DFT (r2SCAN) gives the complex formed by a H interstitial and a substitutional P impurity at the Si site in 4H-SiC [P6_3mc, no. 186] (4H polytype, charge 0, Cs symmetry, local vibrational mode: the highest of 5) a KE(defect H)/KE(mode) of 0.96 and a tilt of the defect H atom's oscillation direction away from the c-axis of 68 deg.

DFT (r2SCAN) gives the complex formed by a H interstitial and a substitutional Al impurity at the Ga site in GaN (charge +1, Cs symmetry, local vibrational mode: the 2nd highest of 6) (remark: may lie within the host's longitudinal optical band) a squared amplitude of the normalized mass-weighted eigenvector on a Ga atom 1.92 Å from the defect H of 0.02.

DFT (r2SCAN) gives N on O's site next to interstitial H in alpha-quartz SiO2 [P3221] (charge 0, C1 symmetry, local vibrational mode: the 3rd highest of 3, an asymmetric Si-N-Si stretch, in a phonon gap) a KE(defect N)/KE(mode) of 0.42, a KE(defect H)/KE(mode) of 0.27, a squared amplitude of the normalized mass-weighted eigenvector on a Si atom 1.69 Å from the defect N of 0.11, a squared amplitude of the normalized mass-weighted eigenvector on a Si atom 1.70 Å from the defect N of 0.10 and a tilt of the defect N atom's oscillation direction away from the c-axis of 55 deg.

DFT (r2SCAN) gives the complex formed by a H interstitial and a substitutional W impurity at the Hf site in m-HfO2 (charge -1, C1 symmetry, local vibrational mode: the highest of 2, mainly a stretch of W-H) a KE(defect H)/KE(mode) of 0.99.

DFT (r2SCAN) predicts that B on Si's site next to interstitial F in diamond cubic Si [Fd-3m] (charge 0, C1 but nearly Cs symmetry, local vibrational mode: the 4th highest of 4, shared by the defect's B and F) has a KE(defect F)/KE(mode) of 0.60, a KE(defect B)/KE(mode) of 0.17, a squared amplitude of the normalized mass-weighted eigenvector on a Si atom 1.74 Å from the defect F of 0.10, a squared amplitude of the normalized mass-weighted eigenvector on a Si atom 2.08 Å from the defect B of 0.04, a squared amplitude of the normalized mass-weighted eigenvector on a Si atom 1.77 Å from the defect F of 0.03 and an angle between ⟨111⟩ and the displacement of the defect F atom of 0 deg.

DFT (r2SCAN) predicts that the complex formed by a H interstitial and a substitutional Ti impurity at the Si site in β-Si3N4 (charge -2, Cs symmetry, local vibrational mode: the 7th highest of 7, mostly of atoms other than the defect's H, in a phonon gap) has a fractional contribution to the mode's kinetic energy from the larger contributor of 2 nitrogen atoms 2.14 Å from the defect's hydrogen of 0.13, a fraction of the mode's kinetic energy on an N atom 2.14 Å from the defect's H (smaller fraction of 2 such atoms) of 0.12, a squared amplitude of the normalized mass-weighted eigenvector on a Si atom 1.75 Å from the defect H of 0.10, a squared amplitude of the normalized mass-weighted eigenvector on a Si atom 1.74 Å from the defect H of 0.10, a normalised kinetic energy distribution (KED) weight of the Si atom contributing more to the mode out of 2 nearby of 0.07 and a modal KE fraction (nearby Si, lower value of 2) of 0.07.